| compound | space group | functional | result |
|---|---|---|---|
| GaPtS | P2$_{1}$, #4 | DFT (PBEsol) | arithmetic mean of the Voigt and Reuss shear moduli 64.56 GPa; VRH-averaged elastic modulus E 166.8 GPa; Poisson's ratio (Hill) 0.292; polycrystalline longitudinal sound velocity 4.760 km/s; S-wave velocity of the polycrystalline material 2.581 km/s |
| Sc5Rh4Sn | P4/mmm | PET-OMAD-S (machine-learned potential) | arithmetic mean of the Voigt and Reuss shear moduli 47.72 GPa; VRH-averaged elastic modulus E 125.5 GPa; elastic stiffness constant C$_{11}$ 194.3 GPa; elastic stiffness constant C$_{12}$ 69.93 GPa; elastic stiffness constant C$_{13}$ 80.33 GPa; elastic stiffness constant C$_{33}$ 165.1 GPa |